First-principles data

r2SCAN meta-GGA gives Fe7Co (#139) a calculated band-gap energy of 0.00 eV.
GGA-PBEsol gives In4BAs3Sb2 (#160) a V/N of 27.4 A^3/atom.
HSE06 hybrid DFT gives Pt2VTeSe5 (#8) a calculated band-gap energy of 0.00 eV.
HSE06 hybrid DFT gives Sr2Pt6Si (C2/m) (+1.5% uniaxial strain along [100]) an electronic DOS in a window of about ±0.2 eV centered on the Fermi energy of 0.234 states/eV per atom, an E_strain of 2.029 meV per atom and a uniaxial stress (+ tensile, − compressive) of 2.266 GPa.
DFT-LDA gives Rb2NiH4 (I4/mmm) (remark: doubtful: it includes the strain energy of another functional's geometry) an E_form of -0.27 eV atom⁻¹.
HSE06 hybrid DFT predicts that Sn3AsO4F3 (#146) has a calculated band-gap energy of 4.69 eV.
r2SCAN meta-GGA predicts that RbTlRuF6 (#216) (in the unit cell of KTlRuF6) (remark: doubtful: the average over energy may be far from the value at the Fermi level itself, and can even change the other way) has an electronic DOS in a window of about ±0.2 eV centered on the Fermi energy of 0.883 states/eV per atom.
r2SCAN meta-GGA gives Li2InBS4 (#42) a ΔE vs. I-4 order of 21.57 meV per atom.
r2SCAN meta-GGA predicts that Sc6Fe3Zn3BC2 (#12) has an E_form of -0.33 eV atom⁻¹.
MS-B86bl predicts that K3NaAg2SbBi (P1) (remark: doubtful: it includes the strain energy of another functional's geometry) has an E_form of -0.34 eV atom⁻¹.
TPSS predicts that Y4PSe2Te (#10) has an electronic DOS in a window of about ±0.2 eV centered on the Fermi energy of 0.383 states/eV per atom.
GGA-PBEsol gives SrLaZn2Si2 (#51) a V/N of 22.3 A^3/atom.
GGA-PBEsol gives MgB2O4 (I4/m) (remark: without LO-TO splitting) an ω_max(Γ) of 1225 cm⁻¹.
TM predicts that BaGa2GeO6 (#148) (R-3 atomic arrangement with 33% mixed pairs) (remark: doubtful: it includes the strain energy of another functional's geometry) has an E_form of -2.09 eV atom⁻¹.
r²SCAN+rVV10 gives HfCo2NiSi5 (P3m1) (remark: doubtful: it includes the strain energy of another functional's geometry) an E_form of -0.45 eV atom⁻¹.
HSE06+D3 gives In2Ga2SSe3 (#6) a calculated band-gap energy of 1.60 eV.